Computed values

compound  system  functional  computed minimum direct band gap [eV]  experiment
rock-salt NaCl  under an applied pressure of 6 GPa  revPBE  6.153  NaCl (NaCl structure, Fm-3m) at ambient pressure: band gap 8.5 eV (approximate value)